formula; space group; system; functional; remark; result; experimental value
TaNbCu3In3; P4mm, No. 99; -; r²SCAN; -; "D_calc 9.813 g/cm3; mean nearest-neighbour distance 2.663 Å; cell length a 4.100 Å; lattice parameter c 8.144 Å; ⟨dNN⟩ (In site, 12-fold coordination) 3.039 Å"; -
ScNi2P2; P-3m1, No. 164; -; vdW-DF-C09; -; volume per atom 14.2 Å^3/atom; -
YPt4CuGa2; P4/mmm, No. 123; in the YRh4CuGa2 lattice; HISS+SOC; -; calculated bandgap energy 0.00 eV; -
AgCuAl4; R-3m; -; GGA-PBEsol; -; "elastic constant C33 168.8 GPa; elastic constant C44 46.12 GPa; direction-averaged Drude plasma frequency 7.589 eV; unscreened plasma energy in the basal plane 7.685 eV; Drude plasma energy ħω_p along the c axis 7.394 eV; direction-averaged ρλ 10.03 10⁻¹⁶ Ω m²"; -
Rb2K2BeAs2; R-3m, No. 166; -; GGA-PBEsol; -; "elastic constant C33 39.88 GPa; elastic constant C44 3.03 GPa; Poisson's ratio (Voigt–Reuss–Hill average) 0.327; longitudinal wave velocity of the polycrystalline aggregate 3.019 km/s; shear sound speed (polycrystalline) 1.531 km/s; Debye characteristic temperature from elastic data 155.4 K"; -
SnLa2TiO6; P2_1/c, No. 14; -; GGA-PBEsol; -; mh* (harmonic average over directions) 0.601 m_0; -
VMnIrNi; Pmmm, No. 47; ε_[100] = +1%, uniaxial; r²SCAN; doubtful; "maximum first-shell bond length around iridium 2.654 Å; mean lateral strain ε_lat -0.351 %"; -
TaMo; Fd-3m, No. 227; -; PET-OMAD-S (machine-learned potential); -; "shear modulus (VRH average) 64.32 GPa; isotropic Young's modulus in the Voigt–Reuss–Hill (VRH) scheme 175.9 GPa; elastic constant C11 330.9 GPa; elastic constant C12 166.9 GPa; elastic constant C44 54.64 GPa; Poisson's ratio (Voigt–Reuss–Hill average) 0.368"; -
Sr2CaAg3; P4/mmm; -; GGA-PBEsol; without LO-TO splitting; highest Γ-point phonon frequency 167 1/cm; -
zinc tantalate (ZnTa2O6); C2/m, No. 12; -; RS-DDH; -; calculated bandgap energy 6.20 eV; ZnTa2O6 (Pbcn): band gap 4.36 eV
Cu3Au-type TaIr3; -; at 2 GPa; LDA; -; "DOS within ~0.2 eV of EF 0.360 states/eV per atom; mean magnitude of the group velocity on the Fermi surface 6.247 10⁵ m/s"; -
Mg3Mo2WRh6; Cmmm, No. 65; -; SevenNet-l3i5 (machine-learned potential); -; enthalpy of formation -0.35 eV/atom; -
CaCuAl; P4/nmm, No. 129; -; r²SCAN; -; "D_calc 3.498 g/cm3; mean nearest-neighbour distance 2.714 Å; cell length a 4.179 Å; lattice parameter c 7.102 Å; ⟨dNN⟩ (Cu site, 4-fold coordination) 2.504 Å"; -
NbRh2Al3; P4/mmm, No. 123; -; GGA-PBEsol; -; volume per atom 14.2 Å^3/atom; -
Cu3Ni3Sn2; Fmmm; +3% biaxial strain in the (100) plane, other dimensions held; HSE; -; "DOS within ~0.2 eV of EF 0.393 states/eV per atom; E_strain 19.18 meV per atom; average in-plane stress (tensile positive) 7.036 GPa"; -
MgVO3; Cmcm, No. 63; ε_[001] = -2%, uniaxial; PET-OMat-S+D3(BJ) (machine-learned potential); -; lowest q = 0 optical phonon frequency ν_opt (minus sign if imaginary) 83.18 1/cm; -